Calculated properties

GGA-PBEsol gives amorphous W36Si24N40 (melt-quenched) (remark: a learned potential made the glass) a DOS at E_F of 0.32 states/(eV atom). r²SCAN+rVV10 predicts that SiHMe3 adsorbed on hydroxylated monoclinic HfO2(-111), with 2.3 terminal OH, 2.3 bridging OH and 2.3 H2O per nm² (coverage 0.76 per nm², intact) has a surface deformation energy of 0.08 eV, a ΔE_def of the adsorbate of 0.04 eV, an interaction energy of the deformed adsorbate and surface of -0.81 eV and a nonlocal dispersion contribution to the adsorption energy of -0.36 eV. r²SCAN+rVV10 gives the band of the Si-H stretch of SiH bonded to three Si (one mode per cell) at the reacting site before the step SiH3CH3(g) → SiH2CH3* + H* (at two bonded surface atoms (bare Si and bare Si)) on otherwise H-terminated Si(110) (1.3 nm² cell) (remark: not checked against measurements; this method's intensities are noisy on Si and Ge, and weak ones by twofold or more) an absolute IR intensity A per cell (E-field perpendicular to the surface) of 7.1 km/mol. LDA on r²SCAN geometries predicts that slip by 1/3[-12-10] on (10-10) in InAs (P63mc) (between atomic planes 2.49 Å apart) (remark: not checked against measurements) has an unstable stacking fault energy γ_usf with relaxation only normal to the slip plane of 789 mJ/m². RPBE + transition-state theory with r²SCAN vibrations gives a lutetium self-interstitial (Lu_i) in LuSi (Cmcm, #63) (remark: the same calculation in r2SCAN missed its lab check on diffusion in compounds; its lowest form is Lu on Si's site plus Si interstitial) a log10 of the defect diffusion coefficient along the a axis in cm²/s at 300 °C of -12.6. RPBE gives CaPt2Ge2 (P4/nmm, #129) (remark: not checked against measurements; the lattice has imaginary phonons at 295 K in one or more functionals) an A_FS (sum of spin-up and spin-down) of 22.6 Å⁻², an average carrier speed at the Fermi level of 6.06 ×10⁵ m/s and a DOS at E_F of 0.473 states/(eV atom). LAK ΔSCF on r²SCAN geometries gives an O atom (of a hydroxyl; neighbours Ga at 1.84 Å (which has 4 O), In at 2.13 Å (5 O); H at 1.055 Å; 1.05 Å from the defect) at an O vacancy holding two H (charge +2; as one H on metal and a hydroxyl; the missing O was bonded to 3 In; nearest metals In at 2.0 Å, In at 2.1 Å, In at 2.3 Å, Zn at 3.1 Å and In at 3.2 Å) in amorphous InGaZnO4 (remark: a learned potential made the glass; without the cell's charged background, about 0.2 eV higher per unit of positive charge) an O 1s core-level shift (CLS) from the mean O binding energy in the pristine film of 1.25 eV. r²SCAN gives a zinc–boron defect pair (ZnGa–BGa) in α-GaN (charge -1, C1 symmetry, local vibrational mode: the highest of 8) a fraction of the mode's kinetic energy localized on the defect's B atom of 0.49, a fractional contribution to the kinetic energy of the mode from one nitrogen atom located 1.60 Å from the defect boron of 0.14, a fractional contribution to the kinetic energy of the mode from one nitrogen atom located 1.70 Å from the defect boron of 0.07, a fractional contribution to the kinetic energy of the mode from one nitrogen atom located 1.67 Å from the defect boron of 0.07, a fractional contribution to the kinetic energy of the mode from one nitrogen atom located 1.68 Å from the defect boron of 0.06 and a polar angle θ of the displacement relative to c (defect B) of 70 degrees. RPBE on r²SCAN+rVV10 geometries predicts that one Nb atom on free-standing monolayer 1H-WSe2 with two Se vacancies, one in each face and as close as they can be (remark: not checked against measurements; leaving the opening costs more) has a penetration barrier through the sheet from the landing site of 2.37 eV. transition-state theory on ωB97M-V//r²SCAN+rVV10 gives the reaction SiH3(nBu) → SiH2(nBu)* + H* (SiH3(nBu) = butylsilane) on amorphous Al2O3 with 7.2 OH per 100 Å² of surface (1.11 nm² cell, gas at 10 Pa) (remark: r2SCAN+rVV10 missed its lab check on sticking probabilities; includes a surface proton's move; one patch of a glass that a learned potential made; the slab has a lower form; with estimated vibrations) a log10 of the rate constant from the adsorbed state in s⁻¹ at 250 °C of 1.8. r²SCAN-D4//ωB97X-D3(BJ) gives the gas-phase ion-pair formation e⁻ + TiCl(NH2)2 → TiCl(NH2)⁺ + NH2⁻ + e⁻ (remark: not checked against measurements) a thermochemical threshold E_th(0 K) of 10.58 eV. ωB97X-D3(BJ) predicts that gaseous W(C6H6)(CO)3 (name: (benzene)tricarbonyltungsten) has a W Hirshfeld charge of 0.07 e, a Hirshfeld charge on the benzene ligand of 0.22 e and a Hirshfeld partial charge on each coordinated CO of -0.10 e. HSE06 ΔSCF predicts that an Al atom (bonded to 5 O at 1.74 to 2.13 Å; 3.5 Å from the defect's centre; 5.2 Å into the amorphous Al2O3 from the interface) at an O vacancy (charge +2; 5.8 Å into the amorphous Al2O3 from the interface) in a stack of cation-terminated In0.5Ga0.5As(001)/Al2O3 heterostructure (remark: atoms' shifts narrowly missed their lab check; one small model of the interface; the alloy is an ordered stand-in; atoms move off their sites; the frozen core made Al's shifts 12% off in test molecules) has an E_B(Al 2p, with defect) − E_B(Al 2p, same atom without defect) of 0.77 eV. GGA-PBEsol predicts that (La, Al) co-substituted perovskite SrTiO3 (6 La on Sr sites and 6 Al on Ti sites per 8 formula units) (one quasi-random cell, stress-free, space group Ama2, pseudocubic axes a ≤ b ≤ c, single domain at 0 K and fixed strain) (remark: not checked against measurements; omits the quantum motion that keeps real SrTiO3 non-polar) has a large-signal permittivity along a over ±1 MV/cm of 37.0, a field-induced polarization along a at 1 MV/cm of 3.19 μC/cm2 and an a-axis stored energy density U at 1 MV/cm of 1.59 J/cm³. CCSD(T)//ωB97X-D3(BJ) predicts that the vapor-phase elimination of atomic Cl from BCl3(OH2) to give BCl2(OH2) (remark: not checked against measurements) has a 0 K bond dissociation energy of 4.95 eV. ωB97M-V//ωB97X-D3(BJ) gives the dipolar dissociation (DD) channel e⁻ + ReO(NH2) → [NH2]⁻ + [ReO]⁺ + e⁻ (gas phase) (remark: not checked against measurements; a ground state's spin is unsure) a thermochemical threshold E_th(0 K) of 12.16 eV.